Simulation summary

compound & space group & system & method & remark & result \\
\hline
bare bixbyite In2O3(111) & - & recoil ejection of In from the surface, kick 25° from the outward normal at a random open azimuth to the In atom with 5 In-O bonds to the surface, 0.87 Å below the highest atom, 1.78 nm² cell at 0 K & r²SCAN molecular dynamics & not checked against measurements & estimated final outward KE of ejected In following a recoil of 18.75 eV 1.99 eV \\
a-InZnO (In:Zn = 1:3) & - & Zn atom (bonded to 5 O; 3.41 Å from the defect) at an O vacancy holding one H (charge -1; as H on metal; the missing O was bonded to 2 In and 2 Zn; nearest metals Zn at 1.9 Å, In at 1.9 Å, Zn at 2.1 Å, In at 2.4 Å and Zn at 2.7 Å) & r2SCAN & such values missed their lab check; a learned potential made the glass; it may ionize in a larger cell; metals trap two of the electrons, and in HSE06 such forms are almost never as stable as charge +1 & C_Q(⁶⁷Zn) 25.7 MHz; EFG asymmetry parameter η 0.27 \\
hexagonal La2O3 & P-3m1 & silicon substituting for lanthanum complexed with hafnium substituting for lanthanum, charge +2, at a 4-fold site of O, C1 but nearly Cs symmetry, local vibrational mode: the highest of 4 found about its light atoms, mainly a stretch of O-Si & r2SCAN & its lab check passed, but had no case like this & Δω_harm (²⁸Si→³⁰Si at defect Si) -13.8 1/cm; change in harmonic vibrational frequency on ¹⁸O labelling of one ¹⁶O lying 1.64 Å from the Si of the defect -20.2 1/cm \\
gaseous MnCp(CO)(SMe2)⁺ & - & sextet, cation of: carbonyl(cyclopentadienyl)(dimethyl sulfide)manganese & ωB97X-D3(BJ) & a ground state's spin is unsure & ZPE correction 4.595 eV \\